{"formula": "Mn3SeS2", "sg": "I4/mmm", "xc": "DFT-HSE06", "theoretical electronic band gap [eV]": 2.6}
{"formula": "scheelite yttrium orthoniobate", "xc": "DFT-HSE06", "theoretical electronic band gap [eV]": 5.5, "experimental value": "YNbO4 (C2/c): band gap 4.1 eV"}
{"formula": "TaHg2OF4", "sg": "No. 2", "xc": "DFT-HSE06", "theoretical electronic band gap [eV]": 1.6}
{"formula": "KYSe2", "sg": "R-3m", "xc": "r²SCAN+rVV10", "theoretical electronic band gap [eV]": 2.3}
{"formula": "ZnNiLiSi", "sg": "No. 216", "xc": "DFT-r2SCAN", "theoretical electronic band gap [eV]": 0.0}
{"formula": "TiCs2Ge3O9", "sg": "No. 176", "xc": "DFT-HSE06", "theoretical electronic band gap [eV]": 5.0}
{"formula": "BiCsO2", "sg": "No. 15", "xc": "G0W0 with spin-orbit coupling", "theoretical electronic band gap [eV]": 3.9}
{"formula": "Bi2DyO4I", "sg": "No. 123", "xc": "DFT-HSE06", "remark": "4f levels left out", "theoretical electronic band gap [eV]": 2.1}
{"formula": "calcium cyanate", "sg": "No. 148", "xc": "DFT-HSE06", "theoretical electronic band gap [eV]": 6.1}
{"formula": "Al2TcMo2Si4", "sg": "No. 139", "xc": "DFT-PBEsol", "theoretical electronic band gap [eV]": 0.0}
{"formula": "β-NaFeO2-type magnesium silicon nitride", "xc": "DD-r²SCANH", "theoretical electronic band gap [eV]": 6.6, "experimental value": "band gap 5.6 eV (X-ray emission and absorption)"}
{"formula": "mercury diiodide", "sg": "No. 122", "xc": "r²SCAN+rVV10", "theoretical electronic band gap [eV]": 1.8, "experimental value": "HgI2 (P42/nmc): band gap 2.13 eV (300 K)"}
{"formula": "Be2W3B2", "sg": "No. 44", "xc": "DFT-r2SCAN", "theoretical electronic band gap [eV]": 0.0}
{"formula": "Ag2TeBr6", "sg": "No. 148", "xc": "DFT-HSE06", "theoretical electronic band gap [eV]": 2.9}
{"formula": "Zr2Si3Te", "sg": "No. 63", "xc": "r²SCAN+rVV10", "theoretical electronic band gap [eV]": 0.0}
{"formula": "YKCs2Cl6", "sg": "No. 225", "xc": "r²SCAN+rVV10", "theoretical electronic band gap [eV]": 5.7}
{"formula": "calcium wolframate", "sg": "No. 13", "xc": "DFT-HSE06", "theoretical electronic band gap [eV]": 4.9}
{"formula": "VNbCaO6", "sg": "No. 1", "xc": "r²SCAN+rVV10", "theoretical electronic band gap [eV]": 3.0}
{"formula": "SnLu2Se4", "sg": "No. 227", "xc": "DFT-HSE06", "theoretical electronic band gap [eV]": 1.7}
{"formula": "BiSeCl", "sg": "C2/m", "xc": "DFT-HSE06", "theoretical electronic band gap [eV]": 1.8}
{"formula": "defect chalcopyrite zinc selenogallate", "xc": "DFT-HSE06", "theoretical electronic band gap [eV]": 2.5, "experimental value": "band gap 2.2 eV (defect chalcopyrite, 298 K, approximate)"}
{"formula": "GeSF2", "sg": "I-4m2", "xc": "DFT-HSE06", "theoretical electronic band gap [eV]": 1.6}
{"formula": "AlZn2CuS4", "sg": "No. 82", "xc": "DFT-HSE06", "theoretical electronic band gap [eV]": 3.0}
{"formula": "NaAlTeO3F2", "sg": "No. 14", "xc": "DFT-HSE06", "theoretical electronic band gap [eV]": 5.0}